Calculated properties

DFT-PBEsol run on α-cristobalite SiO2(101) with 4.9 single silanols per nm², band of the O-H stretch of hydrogen-bonded OH bonded to Si (one mode per cell) at the reacting site after the step O-H* + HfCp2Cl2 → O-Hf(C5H5)2Cl* + HCl, 1.6 nm² cell (remark: not checked against measurements; the product may have lower forms) finished: infrared intensity (per cell, field normal to the surface) = 180 km/mol